compound; space group; case; theory; result
C54-titanium disilicide(0 0 1); -; d_slab = 8.6 Å; DFT (PBEsol); density of electronic states g(E) within roughly 0.2 eV on either side of the Fermi level 0.803 states/eV per atom
face-centered cubic cobalt metal(1 1 0); -; d_slab = 11.2 Å; DFT (PBE); "density of electronic states g(E) within roughly 0.2 eV on either side of the Fermi level 1.212 states/eV per atom; spin polarization near the Fermi level -73.95 %; largest atomic spin magnetic moment 1.834 Bohr magnetons"
ordered W0.5Mo0.5Si2; -; film, in (100) orientation,, film thickness ca. 8 Å, Miller indices {001} in the underlying tetragonal lattice, Ge substitution at the outermost Si positions; DFT (PBE); density of electronic states g(E) within roughly 0.2 eV on either side of the Fermi level 0.583 states/eV per atom
TiMo3N2; Imm2; -; DFT (PBE); density of electronic states g(E) within roughly 0.2 eV on either side of the Fermi level 0.399 states/eV per atom